A Si atom (bonded to 1 H at 1.47 Å and 3 O at 1.61 to 1.64 Å; 3.6 Å into the amorphous SiO2 from the interface) in a stack of SiO2 on Si(001) (model 3) was studied in PBEsol ΔSCF on HSE06 geometries (remark: atoms' shifts narrowly missed their lab check; one small model of the interface; the frozen core made Si's shifts 12% too large in test molecules; includes this model's interface dipole), where its Si 2p binding energy shift relative to the average inside the Si layer equals 3.40 eV, its initial-state component of the Si 2p chemical shift from the mean peak position inside the silicon equals 1.11 eV and its total minus initial-state Si 2p core-level shift (both relative to the mean line inside the Si) equals 2.29 eV.